Calculated properties

Q: What does GGA-PBEsol give for In3Ga2AlP6 (Pm, monoclinic) (under 3 GPa)?
A: The cell volume per atom is 21.8 A^3/atom.

Task: estimate the r²SCAN result for LaAuS2 (Pnnm, orthorhombic).
Answer: cell volume per atom 25.7 A^3/atom

Task: estimate the r²SCAN result for AlIn2Sb3 (Imm2, orthorhombic).
Answer: cell volume per atom 26.8 A^3/atom

Q: What does CHGNet 0.3.0 (machine-learned potential) give for Hf3Zr6Ti3Fe2Se4 (P31m, trigonal) (under 3 GPa)?
A: The cell volume per atom is 18.2 A^3/atom.

Q: What does GGA-PBEsol give for HfFe5 (F-43m) (+1% biaxial strain in the (001) plane)?
A: The cell volume per atom is 12.6 A^3/atom.

Q: What does r²SCAN give for Al2B2P3As (P3m1, trigonal)?
A: The cell volume per atom is 16.5 A^3/atom.

Task: estimate the r²SCAN+D3(BJ) result for C2N2O6S2 (C2/c, monoclinic).
Answer: cell volume per atom 12.8 A^3/atom

Q: What does SevenNet-l3i5 (machine-learned potential) give for Zr2NiGeSi (C2/m, monoclinic)?
A: The cell volume per atom is 16.6 A^3/atom.

Q: What does r²SCAN give for CrMnPt6 (P4/mmm, tetragonal) ((110) in-plane biaxial strain of +1%)?
A: The cell volume per atom is 15.1 A^3/atom.

Q: What does PET-OMat-S (machine-learned potential) give for LaPtGaSi (Cmcm, orthorhombic)?
A: The cell volume per atom is 20.9 A^3/atom.

Task: estimate the SevenNet-l3i5 (machine-learned potential) result for MnCoB2 (Pmc21, orthorhombic).
Answer: cell volume per atom 7.9 A^3/atom

Q: What does MACE-MPA-0 (machine-learned potential) give for CaLa2Zn6 (P6/mmm, hexagonal)?
A: The cell volume per atom is 23.0 A^3/atom.